DFT results

When the gadolinium zirconium oxide Gd$_3$ZrO [P$\bar{4}$m2] (-4.5% strain along [001], no Poisson relaxation) is calculated with r2SCAN (remark: doubtful: the cells may be in different spin or electronic states, so their differences needn't come from the stated change), the electronic density of states near the Fermi level (within about 0.4 eV) is 0.880 states/eV per atom, the maximum zone-centre phonon frequency ω$_{max}$ of the modelled cell is 455.3 cm-1, the largest on-site spin moment is 7.142 Bohr magnetons, the E$_{strained}$ − E$_{unstrained}$ is 23.23 meV per atom and the uniaxial stress σ (positive in tension) is -4.755 GPa.